DFT results

We ran transition-state theory on r2SCAN+rVV10 (no better than guessing on published processes) on the initial uptake of tetrakis(dimethylamido)hafnium after the inhibitor hexafluoroacetylacetone (enol) (100 Pa; a layer with a one-molecule gap in each cell wherever it stays) on bare W(110) versus amorphous Si$_3$N$_4$ with 4.3 NH$_2$ and 4.3 NH per nm² (precursor supplied at 10 Pa) (remark: this method missed its lab check on sticking probabilities; first steps on ideal surfaces, not a film's selectivity; one patch of a glass that a learned potential made; the slab has a lower form; this approach missed its lab check on selectivity; uptake on Si3N4 may be too low; uptake on W(110) may be too high) and found that its lg of the substrate-to-substrate uptake rate ratio, W(110) divided by Si$_3$N$_4$, T = 150 °C is 2.6, its lg of the substrate-to-substrate uptake rate ratio, W(110) divided by Si$_3$N$_4$, T = 250 °C is 3.7 and its lg of the substrate-to-substrate uptake rate ratio, W(110) divided by Si$_3$N$_4$, T = 350 °C is 3.5.